HSE06 ΔSCF on r²SCAN+rVV10 geometries predicts that an O atom (in HO2; bonded to H and O, and to In of the surface) of reacted H2O2 (split into HO2 (on In) and H (on O)) on bare bixbyite In2O3(111) (coverage 0.56 per nm²) (remark: other products may be lower; less sure, as electrons probably drifted into a level that the hole pulls down) has an O 1s binding energy (referenced to the vacuum level of the adsorbate-free surface, calibrated to one measured line) of 539.28 eV and an O 1s core-level shift with respect to the substrate line of 4.38 eV.
PBEsol ΔSCF on r²SCAN+rVV10 geometries predicts that an O atom (in CH3AlClO3; bonded to 2 O) of the adsorbed product of the step O-AlMeCl* + O3 → O-AlCl(CH2-OOOH)* (earlier: AlMe2Cl monomer binds at O-H and loses Me as CH4) on hydroxylated α-Al2O3(0001), with 15.3 bridging OH per nm² (coverage 0.73 per nm²) (remark: its lab check passed, but had no case like this; the product may have lower forms; less sure, as electrons probably drifted into a level that the hole pulls down) has an O 1s binding energy (referenced to the vacuum level of the adsorbate-free surface, calibrated to one measured line) of 538.95 eV and an O 1s core-level shift with respect to the substrate line of 4.61 eV.
PBEsol ΔSCF on r²SCAN+rVV10 geometries predicts that an O atom (bonded to Ru) of intact adsorbed RuO4 on clean Al(111) (coverage = 0.91/nm2) (remark: its lab check passed, but had no case like this; at best metastable, as a reacted form is lower; a charge-transfer final state, so the main line may lie higher) has an EB(O 1s) (EF = 0, calibrated to one experimental line) of 529.98 eV.
PBEsol ΔSCF on r²SCAN+rVV10 geometries predicts that a surface O atom (bonded to 2 Zr, and to Co of the adsorbate; level with the adsorbate-free surface's top heavy atom) beside reacted dicobalt hexacarbonyl tert-butylacetylene (rearranged) on clean m-ZrO2(-111) (coverage = 0.75/nm2) (remark: its lab check passed, but had no case like this; other products may be lower) has an O 1s binding energy (referenced to the vacuum level of the adsorbate-free surface, calibrated to one measured line) of 534.97 eV and an O 1s core-level shift with respect to the substrate line of -0.37 eV.
PBEsol ΔSCF on r²SCAN+rVV10 geometries predicts that an O atom (bonded to 2 H, and to Hf of the surface; donating an H bond to O) of intact adsorbed H2O on fluorinated monoclinic HfO2(001), with 7.6 bridging F per nm² (coverage 0.95 per nm²) (remark: its lab check passed, but had no case like this; one of several forms of this termination; the surface is metastable, as it has a lower form) has an O 1s binding energy (referenced to the vacuum level of the adsorbate-free surface, calibrated to one measured line) of 539.93 eV and an O 1s core-level shift with respect to the substrate line of 3.41 eV.
r²SCAN ΔSCF on r²SCAN+rVV10 geometries gives a surface O atom (bonded to 3 Ru, and to Hf of the adsorbate; 0.1 Å above the adsorbate-free surface's top heavy atom) beside intact adsorbed Hf(OtBu)4 on Ru(0001) with a quarter monolayer of atomic oxygen adsorbed at hcp hollows in a (2×2) arrangement (coverage = 0.57/nm2) (remark: its lab check passed, but had no case like this; a bond of the surface opens) an EB(O 1s) (EF = 0, calibrated to one experimental line) of 530.55 eV.
HSE06 ΔSCF on r²SCAN+rVV10 geometries predicts that a surface O atom (bonded to Si, and to Si of the adsorbate; 0.9 Å below the adsorbate-free surface's top heavy atom) beside reacted SiH3(NMe2) (split into C2H8NSi (on O) and H (on Si)) on dried amorphous SiO2, with strained, exposed Si and 1.4 free OH per nm² (coverage 0.69 per nm²) (remark: its lab check passed, but had no case like this; one small patch, and a learned potential made the glass; the surface is metastable, as it has a lower form; other products may be lower) has an O 1s binding energy (referenced to the vacuum level of the adsorbate-free surface, calibrated to one measured line) of 537.84 eV and an O 1s core-level shift with respect to the substrate line of -0.32 eV.
HSE06 ΔSCF on r²SCAN+rVV10 geometries predicts that a surface O atom (bonded to 3 La, and to Al of the adsorbate; 0.7 Å below the adsorbate-free surface's top heavy atom) beside the adsorbed product of the step O-H* + AlMe2Cl → O-AlMeCl* + CH4 on hexagonal La2O3(0001) hydroxylated to 10.0 OH groups/nm² (coverage = 0.83/nm2) (remark: its lab check passed, but had no case like this; one of several forms of this termination; the surface is metastable, as it has a lower form; the product may have lower forms; a little less sure, as it converged slowly) has an O 1s binding energy (referenced to the vacuum level of the adsorbate-free surface, calibrated to one measured line) of 532.86 eV.
HSE06 ΔSCF on r²SCAN+rVV10 geometries predicts that an O atom (in OH; bonded to H, and to C of the surface) of reacted H2O (split into OH (on C) and H (on C)) on bare diamond(100), with symmetric dimers (2×1) (coverage = 0.99/nm2) (remark: other products may be lower) has an O 1s binding energy (referenced to the vacuum level of the adsorbate-free surface, calibrated to one measured line) of 538.11 eV.
RPBE ΔSCF on r²SCAN+rVV10 geometries predicts that an O atom (in C3CoNO4; bonded to N) of reacted Co(CO)3(NO) (split into C2CoNO3 (on Ir) and CO (on Ir and O)) on Ir(111) surface with a 1/4 ML (2×2) oxygen overlayer in fcc hollow sites (coverage = 0.98/nm2) (remark: its lab check passed, but had no case like this; other products may be lower) has an EB(O 1s) (EF = 0, calibrated to one experimental line) of 531.04 eV.
LAK ΔSCF on r²SCAN geometries gives an added O atom (bonded to 5 Ti at 2.10 to 2.22 Å; 2.3 Å into the electrode from the electrode's outer plane) at interstitial O (2.3 Å into the electrode from the electrode's outer plane) in a stack of metal-insulator-metal stack (amorphous ZrO2, TiN(001) electrodes, O excess of 5.2 atoms/nm²) (remark: atoms' shifts narrowly missed their lab check; one small model of the interface; includes a wider rearrangement of the stack; atoms move off their sites) an O 1s core-electron binding energy (CEBE) from the Fermi level, with one-line calibration to experiment of 530.95 eV.
HSE06 ΔSCF on r²SCAN+rVV10 geometries gives an O atom (bonded to 2 Si of the surface) of reacted SOCl2 (split into Cl2S (with no bond to the surface) and O (on Si)) on Si(100)-2×1 surface saturated with H–Si–Si–OH dimers, all oriented the same way within a row (coverage = 0.85/nm2) (remark: its lab check passed, but had no case like this; the surface is metastable, as it has a lower form; other products may be lower) an O 1s binding energy (referenced to the vacuum level of the adsorbate-free surface, calibrated to one measured line) of 535.65 eV.
PBEsol ΔSCF on r²SCAN+rVV10 geometries predicts that an O atom (bonded to C, and to Pd of the surface) of intact adsorbed HCOOH on bare Pd(111) (coverage 0.95 per nm²) has an EB(O 1s) (EF = 0, calibrated to one experimental line) of 531.91 eV.
r²SCAN ΔSCF on r²SCAN+rVV10 geometries gives an O atom (in a molecule with no bond to the surface; bonded to H and C; accepting an H bond from N, donating an H bond to N) of intact adsorbed BuOH on β-Si3N4(0001) with 6.0 NH2 and 6.0 NH per nm² (coverage 0.67 per nm²) (remark: its lab check passed, but had no case like this) an O 1s binding energy (referenced to the vacuum level of the adsorbate-free surface, calibrated to one measured line) of 536.12 eV.
HSE06 ΔSCF on r²SCAN+rVV10 geometries predicts that an O atom (bonded to C; one of 4 alike) of intact adsorbed W(CO)6 on bare anatase TiO2(101) (coverage 0.86 per nm²) (remark: its lab check passed, but had no case like this) has an O 1s binding energy (referenced to the vacuum level of the adsorbate-free surface, calibrated to one measured line) of 539.50 eV and an O 1s core-level shift with respect to the substrate line of 3.85 eV.
PBEsol ΔSCF on r²SCAN+rVV10 geometries gives an O atom (in C12H9Co2O6; bonded to C; O-C 1.14 Å; one of 2 alike) of reacted dicobalt hexacarbonyl tert-butylacetylene (split into C12H9Co2O6 (on Pt) and H (on Pt)) on clean Pt(111) (coverage = 0.94/nm2) (remark: its lab check passed, but had no case like this; other products may be lower; a charge-transfer final state, so the main line may lie higher) an EB(O 1s) (EF = 0, calibrated to one experimental line) of 532.51 eV.